DFT results

(111) surface of iridium with 25% of its fcc hollows occupied by oxygen in a 2×2 superstructure, surface Ir atom (bonded to 9 Ir, and to N of the adsorbate; 1.2 Å below the adsorbate-free surface's top heavy atom) beside intact adsorbed MeNH2, coverage 0.98 per nm² by PBEsol ΔSCF on r²SCAN+rVV10 geometries (remark: its lab check passed, but had no case like this) => Ir 4f7/2 core-level binding energy relative to EF (calibrated against one experimental peak) 60.55 eV, Ir 4f7/2 core-level shift with respect to the substrate line -0.26 eV